| formula | symmetry | theory | result |
|---|---|---|---|
| Mo<sub>3</sub>Al<sub>2</sub>GeSi<sub>3</sub> | C2, No. 5 | r2SCAN | states at the Fermi level per eV per atom of its element (Mo 4d) 1.25; states at the Fermi level per eV per atom of its element (Al 3p) 0.13; states at the Fermi level per eV per atom of its element (Ge 4s) 0.019; states at the Fermi level per eV per atom of its element (Ge 4p) 0.13; states at the Fermi level per eV per atom of its element (Si 3p) 0.098 |
| Rh<sub>5</sub>Ge<sub>2</sub>As | Pbam, No. 55 | r2SCAN | states at the Fermi level per eV per atom of its element (Rh 4d) 0.54; states at the Fermi level per eV per atom of its element (Ge 4s) 0.020; states at the Fermi level per eV per atom of its element (Ge 4p) 0.13; states at the Fermi level per eV per atom of its element (As 4s) 0.025; states at the Fermi level per eV per atom of its element (As 4p) 0.13 |
| Sr2CuAuSb2 | P-6m2 | r²SCAN+rVV10 | states at the Fermi level per eV per atom of its element (Sr 4d) 0.037; states at the Fermi level per eV per atom of its element (Cu 3d) 0.003; states at the Fermi level per eV per atom of its element (Au 5d) 0.004; states at the Fermi level per eV per atom of its element (Sb 5s) 0.001; states at the Fermi level per eV per atom of its element (Sb 5p) 0.013 |
| Zr5Fe2Bi | I4/mcm | r2SCAN | states at the Fermi level per eV per atom of its element (Zr 4d) 0.86; states at the Fermi level per eV per atom of its element (Fe 3d) 0.43; states at the Fermi level per eV per atom of its element (Bi 6s) 0.014; states at the Fermi level per eV per atom of its element (Bi 6p) 0.079 |
| Y<sub>4</sub>Cu<sub>3</sub>Bi<sub>8</sub> | P-4m2, No. 115 | r²SCAN+rVV10 | states at the Fermi level per eV per atom of its element (Y 4d) 0.30; states at the Fermi level per eV per atom of its element (Cu 3d) 0.075; states at the Fermi level per eV per atom of its element (Bi 6s) 0.024; states at the Fermi level per eV per atom of its element (Bi 6p) 0.34 |
| La8GeBi3Te4 | R-3m | r²SCAN+rVV10 | states at the Fermi level per eV per atom of its element (La 5d) 0.64; states at the Fermi level per eV per atom of its element (La 4f) 0.11; states at the Fermi level per eV per atom of its element (Ge 4s) 0.002; states at the Fermi level per eV per atom of its element (Ge 4p) 0.11; states at the Fermi level per eV per atom of its element (Bi 6s) 0.002; states at the Fermi level per eV per atom of its element (Bi 6p) 0.094 |
| Ti<sub>8</sub>Ta | I4/mmm, No. 139 | r2SCAN | states at the Fermi level per eV per atom of its element (Ti 3d) 1.31; states at the Fermi level per eV per atom of its element (Ta 5d) 0.87 |
| Ta<sub>4</sub>Ga<sub>2</sub>N | Pbam, No. 55 | r2SCAN | states at the Fermi level per eV per atom of its element (Ta 5d) 0.47; states at the Fermi level per eV per atom of its element (Ga 4s) 0.008; states at the Fermi level per eV per atom of its element (Ga 4p) 0.092; states at the Fermi level per eV per atom of its element (N 2p) 0.059 |
| Ca<sub>3</sub>Al<sub>4</sub>Si<sub>2</sub> | C2/m, No. 12 | r2SCAN | states at the Fermi level per eV per atom of its element (Ca 3d) 0.38; states at the Fermi level per eV per atom of its element (Al 3p) 0.26; states at the Fermi level per eV per atom of its element (Si 3p) 0.13 |
| Hf3TiC4 | Pm-3m | r2SCAN | states at the Fermi level per eV per atom of its element (Hf 5d) 0.073; states at the Fermi level per eV per atom of its element (Ti 3d) 0.14; states at the Fermi level per eV per atom of its element (C 2p) 0.14 |
| Ba<sub>4</sub>RhCu | P2/m, No. 10 | r²SCAN+rVV10 | states at the Fermi level per eV per atom of its element (Ba 5d) 0.53; states at the Fermi level per eV per atom of its element (Rh 4d) 0.070; states at the Fermi level per eV per atom of its element (Cu 3d) 0.013 |
| NiAsTe | P2<sub>1</sub>/c, No. 14 | r2SCAN | states at the Fermi level per eV per atom of its element (Ni 3d) 0.73; states at the Fermi level per eV per atom of its element (As 4s) 0.087; states at the Fermi level per eV per atom of its element (As 4p) 0.38; states at the Fermi level per eV per atom of its element (Te 5s) 0.051; states at the Fermi level per eV per atom of its element (Te 5p) 0.41 |
| TiTa<sub>3</sub>Mo<sub>4</sub> | P4/mmm, No. 123 | r2SCAN | states at the Fermi level per eV per atom of its element (Ti 3d) 1.14; states at the Fermi level per eV per atom of its element (Ta 5d) 0.55; states at the Fermi level per eV per atom of its element (Mo 4d) 1.05 |
| Ag2CdSnSe4 | Pm | r²SCAN+rVV10 | states at the Fermi level per eV per atom of its element (Ag 4d) 0.030; states at the Fermi level per eV per atom of its element (Cd 4d) 0.006; states at the Fermi level per eV per atom of its element (Sn 5s) 0.015; states at the Fermi level per eV per atom of its element (Sn 5p) 0.014; states at the Fermi level per eV per atom of its element (Se 4p) 0.065 |
| Sr<sub>4</sub>CrRe<sub>2</sub>O<sub>12</sub> | R-3m, No. 166 | r²SCAN+U | states at the Fermi level per eV per atom of its element (Sr 4d) 0.046; states at the Fermi level per eV per atom of its element (Cr 3d) 0.17; states at the Fermi level per eV per atom of its element (Re 5d) 1.03; states at the Fermi level per eV per atom of its element (O 2p) 0.11 |
| La<sub>5</sub>Al | Cmmm, No. 65 | r2SCAN | states at the Fermi level per eV per atom of its element (La 5d) 1.07; states at the Fermi level per eV per atom of its element (La 4f) 0.13; states at the Fermi level per eV per atom of its element (Al 3p) 0.42 |
| Sc<sub>3</sub>Co<sub>2</sub>Ga<sub>7</sub> | P2/m, No. 10 | r2SCAN | states at the Fermi level per eV per atom of its element (Sc 3d) 0.63; states at the Fermi level per eV per atom of its element (Co 3d) 0.84; states at the Fermi level per eV per atom of its element (Ga 4s) 0.019; states at the Fermi level per eV per atom of its element (Ga 4p) 0.23 |
| In6GaBi4 | P-6m2 | r²SCAN+rVV10 | states at the Fermi level per eV per atom of its element (In 5s) 0.12; states at the Fermi level per eV per atom of its element (In 5p) 0.27; states at the Fermi level per eV per atom of its element (Ga 4s) 0.047; states at the Fermi level per eV per atom of its element (Ga 4p) 0.33; states at the Fermi level per eV per atom of its element (Bi 6s) 0.033; states at the Fermi level per eV per atom of its element (Bi 6p) 0.45 |
| Sc3TeSe | P21/m | r2SCAN | states at the Fermi level per eV per atom of its element (Sc 3d) 0.87; states at the Fermi level per eV per atom of its element (Te 5s) 0.007; states at the Fermi level per eV per atom of its element (Te 5p) 0.043; states at the Fermi level per eV per atom of its element (Se 4p) 0.032 |
| CrNiPt14 | P4/mmm | r2SCAN | states at the Fermi level per eV per atom of its element (Cr 3d) 1.58; states at the Fermi level per eV per atom of its element (Ni 3d) 1.35; states at the Fermi level per eV per atom of its element (Pt 5d) 1.26 |
| TaRuSe4 | Pmn21 | r²SCAN+rVV10 | states at the Fermi level per eV per atom of its element (Ru 4d) 0.24; states at the Fermi level per eV per atom of its element (Ta 5d) 0.18; states at the Fermi level per eV per atom of its element (Se 4p) 0.23 |
| La<sub>4</sub>Mg<sub>3</sub>Ni | P4/mmm, No. 123 | r2SCAN | states at the Fermi level per eV per atom of its element (La 5d) 1.04; states at the Fermi level per eV per atom of its element (La 4f) 0.10; states at the Fermi level per eV per atom of its element (Ni 3d) 0.48 |
| SrRh<sub>4</sub>In<sub>2</sub>Ge<sub>4</sub> | I-42m, No. 121 | r2SCAN | states at the Fermi level per eV per atom of its element (Sr 4d) 0.12; states at the Fermi level per eV per atom of its element (Rh 4d) 0.21; states at the Fermi level per eV per atom of its element (In 5s) 0.017; states at the Fermi level per eV per atom of its element (In 5p) 0.13; states at the Fermi level per eV per atom of its element (Ge 4s) 0.008; states at the Fermi level per eV per atom of its element (Ge 4p) 0.13 |
| V<sub>3</sub>Rh<sub>3</sub>Ir<sub>2</sub> | Immm, No. 71 | r2SCAN | states at the Fermi level per eV per atom of its element (V 3d) 1.06; states at the Fermi level per eV per atom of its element (Rh 4d) 0.50; states at the Fermi level per eV per atom of its element (Ir 5d) 0.46 |